Simulation summary

B3LYP-D4/C-PCM predicts that TS2, oxidation of Ga-As by H2O2 in water, cluster Ga(OH)2(H2O)-AsH2 (model of GaAs) (6 further explicit waters, etchant at 1 mol/L, multistep oxidation; at this point: As-O forms, Ga-As breaks, O-O breaks and H transfer) has a Ga–As distance to the leaving group of 2.587 angstrom and a magnitude of the imaginary vibrational frequency of 500 cm^-1.